Task: estimate the HSE06 result for a neutral Li interstitial (Liᵢ) in FrAsTeO₆ (space group P312) (pure-element reservoirs, 27-atom supercell) (remark: doubtful: it includes the strain energy of another functional's geometry).
Answer: defect formation energy 1.4 eV

Task: estimate the BEEF-vdW result for a neutral Pt vacancy (site 2 of 5) in VCoPt14 (space group P4/mmm) (32-atom cell, from the pure elements) (remark: doubtful: it includes the strain energy of another functional's geometry).
Answer: defect formation energy 0.6 eV

Task: estimate the PET-MAD-S 1.6 (machine-learned potential) result for a neutral As vacancy (VAs) (site 3 of 3) in In₅Ga₃As₃Sb₅ (space group Cm) (pure-element reservoirs, 32-atom supercell).
Answer: defect formation energy 2.7 eV

Q: What does HSE06 give for a neutral O vacancy (site 2 of 3) in Li4Fe3CoO8 (space group C2/m) (32-atom cell, from the pure elements) (remark: doubtful: it includes the strain energy of another functional's geometry)?
A: The defect formation energy is 3.8 eV.

Q: What does r2SCAN give for a neutral Y self-interstitial (Yᵢ) in Y₆Bi₂Sb₃Te (space group C2/m) (pure-element reservoirs, 36-atom supercell)?
A: The defect formation energy is 4.2 eV.

Task: estimate the OFR2 result for a neutral La vacancy (VLa) in LaZnHfAs₃ (space group P2₁/m) (pure-element reservoirs, 24-atom supercell) (remark: doubtful: it includes the strain energy of another functional's geometry).
Answer: defect formation energy 5.6 eV

Task: estimate the PBEsol result for a neutral B interstitial (Bᵢ) in Sr₃NiAg (space group P1̄) (pure-element reservoirs, 30-atom supercell).
Answer: defect formation energy 0.0 eV

Task: estimate the PBEsol result for a neutral Hf interstitial in HfZr2 (space group P6/mmm) (36-atom cell, Zr-rich).
Answer: defect formation energy 4.5 eV